Compound, Symmetry, Case, Method, Remark, Change in aluminum 2p binding energy from its perfect-crystal value [eV]
α-Al2O3, R-3c, "Cl-N pair (Cl_O–N_O), charge +2, atom: Al with 3 O at 1.73 to 1.77 Å, 1 N at 2.11 Å and 1 Cl at 2.14 Å, 2.1 Å from the defect", HSE06 ΔSCF on r2SCAN geometries, "such values missed their lab check, which had only other elements", 1.10
AlN, -, "Ga-H pair (Ga_Al–H_i), charge -1, atom: Al with 1 H at 1.75 Å and 4 N at 1.91 to 1.98 Å, 1.7 Å from the defect", HSE06 ΔSCF on r2SCAN geometries, "such values missed their lab check, which had only other elements", -0.72